Simulation summary

## CsCl-type RuSi(110) under a thin melt-quenched Al2O3 layer, layer of 52 atoms per nm², mean of 2 samples, 96 Å² surface cell
r2SCAN results
remark: not checked against measurements; a learned potential made the layer; a wider cell would probably scatter more
fraction of reflected electrons that keep their in-plane wavevector: 0.78
fraction of electrons reflected into another band: 0.18

## low-density amorphous InGaZnO₄ (5.53 g/cm³), O atom (bonded to 1 In and 3 Zn; 2.75 Å from the defect) at interstitial H (charge -1; as H on metal; nearest metals Zn at 1.6 Å, Zn at 1.7 Å, Zn at 2.9 Å, Zn at 3.1 Å and In at 3.3 Å)
r2SCAN results
remark: such values missed their lab check; a learned potential made the glass; usually not the lowest form at this charge
quadrupole coupling C_Q of ¹⁷O: 3.60 MHz
field-gradient asymmetry η: 0.20

## Mo(NtBu)2(NMe2)2 adsorbed on Ru(0001), with a full layer of H in fcc hollows, intact molecule, surface coverage 0.63 nm^-2
r2SCAN+rVV10 results
remark: not checked against measurements; at best metastable, as a reacted form is lower in r2SCAN+rVV10
adsorption energy (negative if bound): -1.12 eV

## tungsten substituting for gallium together with added hydrogen near the amorphous HfO₂/amorphous InGa₃Zn₂O₈ interface, 1.5 Å from interface 1 on the amorphous InGa₃Zn₂O₈ side
HSE06 results
remark: one site in one model; this method missed its lab check
isotropic W-183 hyperfine coupling of the atom with the most spin (charge state +1): -106.0 MHz

## Zn-doped rocksalt GaN with 18.8% cation substitution and charge-compensating vacancies on 6.25% of the nitrogen sites, relaxed lattice parameters and positions (zero stress), one Ga₃₉Zn₉N₄₅ SQS, no configurational averaging
LDA results
remark: not checked against measurements
lattice constant a: 4.223 Å

## perovskite-structured CaZrO₃, film orientation: (001), biaxial strain: +3%, space group: Cc, No. 9
PBEsol results
remark: not checked against measurements
lowest zone-center optical phonon (20-atom cell, no LO-TO splitting): 97 cm-1
highest zone-center optical phonon (20-atom cell, no LO-TO splitting): 741 cm-1

## interstitial Cu in amorphous LaAlO₃, averaged over the lowest-energy site in each cell
HSE06 on r2SCAN geometries results
remark: not checked against measurements; a learned potential made the glass
transition level above valence band (+2/+1): 1.96 eV
transition level above valence band (+1/-1): 3.99 eV

## Si(111) saturated with one H on every outermost Si atom, reaction Si-H* + SiMe3(NMe2) → Si-SiMe3* + HNMe2 (ligand exchange on a hydrogen-ended surface), A = 1.15 nm² per surface cell
ωB97M-V//r2SCAN+rVV10 results
remark: not checked against measurements
adsorption energy before reaction (negative if bound): -0.46 eV
reaction energy (from the separated reactants to the separated products): 0.16 eV
reaction energy (from the separated reactants to the adsorbed products, before desorption): -0.21 eV
desorption energy of the gaseous product: 0.37 eV

## bare Mo(110) slab, reaction Mo(CO)6 → Mo(CO)5* + CO* at a full inhibitor layer of benzenethiol (bound by PhSH → C6H5* + S* + ½ H2; 2.0 per nm²), A = 1.54 nm² per cell
r2SCAN+rVV10 results
Bader charge of the reacting C atom at the transition state: 0.17 e

## polar Pca2₁ ZrO₂ with cation-site fractions of 3.12% Sc and 3.12% Ta, relaxed lattice parameters and positions (zero stress), one Zr₃₀ScTaO₆₄ SQS, no configurational averaging
LDA results
remark: not checked against measurements
mean optical permittivity: 5.52

## polar orthorhombic (Pca21) HfO2 with Al on 12.5% of the cation sites, Ge on 6.25% of the cation sites and compensating vacancies on 3.12% of the O sites, stress-free, one quasi-random Hf26Al4Ge2O62 cell
LDA results
remark: the polar phase is strongly distorted
mean static permittivity (at fixed strain): 23.9
static permittivity along the long axis a (at fixed strain): 20.5
static permittivity along b (at fixed strain): 26.2
static permittivity along the polar axis c (at fixed strain): 24.9

## ZnSe, interstitial B, at the chemical-potential limit giving the lowest formation energy, Δμ(B) = 0 eV (elemental reference)
r2SCAN with HSE06 band edges results
remark: a lower state may be missing; not checked against measurements
formation energy with Fermi level at valence band top (charge +2): 2.60 eV
formation energy with Fermi level at valence band top (charge +1): 2.85 eV
formation energy with Fermi level at valence band top (charge 0): 4.53 eV
formation energy with Fermi level at valence band top (charge -1): 6.73 eV
formation energy with Fermi level in mid gap: 4.06 eV

## amorphous SiO2 with 4.1 OH per nm², band of the O-H stretch of weakly hydrogen-bonded OH bonded to Si (one mode per cell) at the reacting site after the step O-H* + SiMe3Cl → O-SiMe2Cl* + CH4, 1.5 nm² cell
r2SCAN+rVV10 results
remark: not checked against measurements; one small patch, and a learned potential made the glass; the product may have lower forms
infrared intensity (per cell, field normal to the surface): 12 km/mol

## amorphous In-Ga-Zn oxide (In:Ga:Zn = 3:1:2), O atom (bonded to 1 In and 3 Zn; 3.57 Å from the defect) at interstitial H (charge -1; as H on metal; nearest metals Zn at 1.8 Å, In at 1.8 Å, Ga at 2.3 Å, Zn at 2.6 Å and In at 3.5 Å)
r2SCAN results
remark: not checked against measurements; a learned potential made the glass; usually not the lowest form at this charge; without the cell's charged background, about 0.2 eV higher per unit of positive charge; with the core hole its sign may differ
initial-state O 1s binding-energy shift (relative to its element's mean in the defect-free film): 0.15 eV
initial-state O 1s binding-energy shift (relative to the same atom without the defect): -0.07 eV

## amorphous In-Ga-Zn oxide (In:Ga:Zn = 2:1:1), O atom (of those within 4 Å) whose 1s level changes most at an O vacancy (charge +2)
LAK with a full core hole on r2SCAN geometries results
remark: such values missed their lab check; a learned potential made the glass; some sites aren't minima in HSE06; some sites include a lasting rearrangement of the glass
onset of the O K-edge absorption (where the cross-section reaches 0.25 Mb, with 1 eV broadening, calibrated to ZnO's measured peak, mean over 16 sites): 531.50 eV
onset of the O K-edge absorption (where the cross-section reaches 0.25 Mb, with 1 eV broadening, calibrated to ZnO's measured peak, lowest of 16 sites): 530.07 eV
onset of the O K-edge absorption (where the cross-section reaches 0.25 Mb, with 1 eV broadening, calibrated to ZnO's measured peak, highest of 16 sites): 532.70 eV
scatter (1σ) of the onset of the O K-edge absorption (over 16 sites): 0.57 eV
centroid of the O K-edge absorption (over 528 to 548 eV, with 1 eV broadening, calibrated to ZnO's measured peak, mean over 16 sites): 538.47 eV
centroid of the O K-edge absorption (over 528 to 548 eV, with 1 eV broadening, calibrated to ZnO's measured peak, lowest of 16 sites): 537.90 eV

## the gas-phase dissociation CoCl2(C2H4)⁻ → CoCl2⁻ + C2H4
ωB97M-V//ωB97X-D3(BJ) results
remark: not checked against measurements
dissociation energy at 0 K: 0.49 eV

## C49 HfSi₂, structure optimized with r2SCAN, axes chosen so that b > a > c
LAK + Boltzmann transport with a constant mean free path results
remark: the same calculation in r2SCAN missed its lab check; so anisotropic that a polycrystal's value can lie far from the mean
ordinary weak-field Hall coefficient at 295 K (negative if electron-like) (field along a): -19.9 ×10⁻¹⁰ m³/C
ordinary weak-field Hall coefficient at 295 K (negative if electron-like) (field along b): -6.19 ×10⁻¹⁰ m³/C
ordinary weak-field Hall coefficient at 295 K (negative if electron-like) (field along c): -21.8 ×10⁻¹⁰ m³/C
ordinary weak-field Hall coefficient at 295 K (negative if electron-like) (averaged over directions): -16.0 ×10⁻¹⁰ m³/C

## Hf₀.₅Zr₀.₅O₂ in the orthorhombic Pbcn structure with 3.12% Cd on the cation sublattice and 1.56% charge-compensating vacancies on the O sublattice, relaxed lattice parameters and positions (zero stress), one Zr₁₆Hf₁₅CdO₆₃ SQS, no configurational averaging
HSE06 on r2SCAN+rVV10 geometries results
remark: not checked against measurements
highest filled level relative to the polar Pca21 phase's (aligned at the anions): -0.21 eV
lowest empty level relative to the polar Pca21 phase's (aligned at the anions): 0.21 eV

## porous organosilica glass (SiCOH) with Me/Si = 2/3 (simulation cell: Si₂₇C₁₈O₄₅H₅₄), reaction Si-O + H2O → Si-OH + H-O of one molecule with one Si-O bond, breaking one 1.61 Å bond, chosen for its low saddle-point energy, between an attacked Si with 4 O ligands and a leaving O linking 2 Si at an angle of 148°
r2SCAN+rVV10 results
remark: this method missed its lab check on reaction energies; the glass is a bond-switching model
free energy of reaction (each gas at 1 bar, 25 °C): 0.32 eV
free energy of reaction (each gas at 1 bar, 400 °C): 0.94 eV
free energy of reaction (each gas at 1 bar, 900 °C): 1.73 eV

## isolated system of one neutral phosphorus atom and one neutral tungsten atom, head-on impact, CM-frame energies, lowest electronic state obtained
scalar-relativistic r2SCAN results
remark: not checked against measurements
distance of closest approach (at 1000 eV): 0.571 Å
distance of closest approach (at 3000 eV): 0.4023 Å

## one H atom captured in an O vacancy in a-InGaZnO_x (In:Ga:Zn = 1:1:2), defect charge +1, H bridging In and Zn at 1.85 and 1.98 Å respectively, H to nearest O 2.62 Å
r2SCAN results
remark: a learned potential made the glass; this method's wavenumbers just missed their lab check
highest harmonic wavenumber of H: 1449 cm-1
Bader charge of H: -0.44 e

## Al dopant on the Zr site at the 180° (100) domain wall in orthorhombic Pca2_1 ZrO₂, with the tetragonal pattern reversed and the polar layers in register, charge -1, defect at (0, 0, 0) of the non-polar parent's cell, one defect per 51 Å² of wall, wall moving with oxygen crossing the cation plane
PBEsol on r2SCAN+rVV10 geometries results
remark: not checked against measurements
barrier for the same area of wall without the defect: 0.086 eV

## regular C–C bond in the near-interface region of SiO₂-covered 4H-SiC polar surfaces (structural model 4), 1.1 Å into the 4H-SiC from interface 1, the Si face, (0001), of 4H-SiC against SiO2, total charge 0, reaction: C-C + H2O → C-OH + H-C
r2SCAN results
remark: one path at one site in one model; not checked against measurements
forward barrier: 3.35 eV
reverse barrier: 1.70 eV
reaction energy (final less initial state): 1.66 eV

## HfO₂ in the polar orthorhombic Pca2_1 structure with Mo replacing 12.5% of the cations and 6.25% of the cation sites left empty for charge compensation, relaxed lattice parameters and positions (zero stress), one Hf₂₆Mo₄O₆₄ SQS, no configurational averaging
HSE06 results
remark: not checked against measurements
lattice constant a: 5.309 Å
lattice constant b: 5.014 Å
lattice constant c: 5.077 Å